Computed values

DFT (PBEsol) predicts that SnSrF₆ (R3̄m) has a CBM effective mass of 0.57 m₀.
DD-PBE0 gives CaC2 (P42/mnm) a computed electronic band gap of 4.0 eV.
DFT (r2SCAN) predicts that Al₂IrNb (P4/mmm) has an atomic volume of 15 A^3/atom.
MACE-MPA-0 (machine-learned potential) gives NbAlO₄ (F4̄3m) an atomic volume of 24 A^3/atom.